DFT results

MoP in P-6m2, interstitial Ru atom (Ru<sub>i</sub>) by PBEsol on r2SCAN geometries (remark: not checked against measurements) -> solution energy (against bulk Ru) 5.60 eV
gas-phase dissociative electron attachment e⁻ + AlF3(NHMe2) → AlF3⁻ + HNMe2 by ωB97M-V//ωB97X-D3(BJ) (remark: not checked against measurements) -> thermochemical threshold energy at 0 K 1.08 eV
BaPb in Cmcm, lattice parameters ordered b > a > c by r2SCAN + Boltzmann transport with electron-phonon scattering (remark: this method missed its lab check on Hall coefficients for a constant mean free path; so anisotropic that a polycrystal's value can lie far from the mean) -> ordinary weak-field Hall coefficient at 295 K (negative if electron-like) (field along a) -41.4 ×10⁻¹⁰ m³/C, ordinary weak-field Hall coefficient at 295 K (negative if electron-like) (field along b) -6.54 ×10⁻¹⁰ m³/C, ordinary weak-field Hall coefficient at 295 K (negative if electron-like) (field along c) -37.7 ×10⁻¹⁰ m³/C, ordinary weak-field Hall coefficient at 295 K (negative if electron-like) (averaged over directions) -28.6 ×10⁻¹⁰ m³/C, phonon-limited Hall mobility at 295 K (from the means over directions) 58 cm²/(V s)
rutile GeO<sub>2</sub>, oxygen–germanium divacancy (v<sub>O</sub>–v<sub>Ge</sub>), charge -1, spin 1/2, about Cs symmetry, nucleus: Ge with 6 O at 1.74 to 1.96 Å, 1.91 Å from the atom with the most spin by r2SCAN on HSE06 geometries -> quadrupole coupling eQVzz/h of ⁷³Ge 32.6 MHz, net spin on the atom (in its Voronoi cell) -0.009 electrons